DFT results

Calculations on an O atom (bonded to 1 In, 1 Ga and 2 Zn; 3.69 Å from the defect) at an O vacancy holding two H (charge +2; as one H on metal and a hydroxyl; the missing O was bonded to 2 In and 1 Ga; nearest metals Ga at 1.8 Å, In at 2.1 Å, In at 3.0 Å, Ga at 3.7 Å and Ga at 3.7 Å) in InGaZnO₄ (amorphous) with LAK on r2SCAN geometries (remark: such values missed their lab check; a learned potential made the glass) yield a nuclear quadrupole coupling constant C_Q of ¹⁷O of -1.60 MHz.